Calculated properties

Calculations on p-type transport in ordered ZnTe<sub>0.5</sub>Se<sub>0.5</sub> (No. 115) with PBEsol on HSE06 bands+SOC yield a total DOS mass m<sub>d</sub>* at T = 300 K of 0.38 m_e, a band-edge effective density of states at T = 300 K of 0.58 ×10¹⁹ per cm³, a modelled thermopower at 300 K for a carrier density of 1 × 10¹⁸ cm⁻³ of 360 uV/K, a highest model-predicted power factor (PF) at 300 K of 7.6 μW/(cm K²), an electronic part of the relative permittivity (ε<sub>el</sub>) of 6.90 and a static dielectric constant of 9.7.
With PBEsol on HSE06 bands, we obtain for CB electrons in 2H-YCuO<sub>2</sub> a total DOS mass m<sub>d</sub>* at T = 300 K of 1.8 m_e, a band-edge effective density of states at T = 300 K of 5.9 ×10¹⁹ per cm³, a modelled thermopower at 300 K for a carrier density of 1 × 10¹⁸ cm⁻³ of -510 uV/K, a highest model-predicted power factor (PF) at 300 K of 8.7 μW/(cm K²), an electronic part of the relative permittivity (ε<sub>el</sub>) of 4.10 and a static dielectric constant of 10.5.